Crystal  Symmetry  Case  Theory  Remark  net spin magnetisation per cell [Bohr magnetons]  Maximum site-projected spin moment [Bohr magnetons]
Cs$_{2}$SnCl$_{2}$I$_{2}$  I4/mmm, no. 139  neutral Sn on the I site (Sn$_{I}$), 35-atom cell  mTASK  -  3  1.043
Ba$_{2}$CuO$_{2}$F  R-3m, no. 166  Cu-site Ni (Ni$_{Cu}$), 1 in 7  PBEsol  -  1  0.781
scheelite-type BaWO$_{4}$  I4$_{1}$/a, no. 88  W-site Na (Na$_{W}$), 1 in 8  r²SCAN  -  5  0.812
moganite (SiO$_{2}$)  C2/c, no. 15  O-site H (H$_{O}$) (site 1 of 3), 1 in 24  HLE16  -  0.999  0.380
YLuO$_{3}$  R-3, no. 148  Y-site Sr (Sr$_{Y}$), 1 in 6  PBEsol+U  -  0.999  0.147
BaCaAg$_{2}$As$_{2}$  P-3m1, no. 164  Ag-site Pb (Pb$_{Ag}$), 1 in 8  r²SCAN  doubtful: the moment doesn't fit the electron count, so bands are partly filled on this k-mesh  0.748  0.123
K$_{2}$Li$_{2}$SeTe  P4mm, no. 99  Te-site P (P$_{Te}$), 1 in 4  LDA  -  0.990  0.227
Na2IrF6  P-31m  neutral Na vacancy, 27-atom cell  r²SCAN  -  4  0.745